RbBC [P63/mmc] / DFT-PBEsol / K<sub>0</sub> 122 GPa
cubic BaKSb [F-43m] / PBEsol+D3(BJ) / K<sub>0</sub> 23 GPa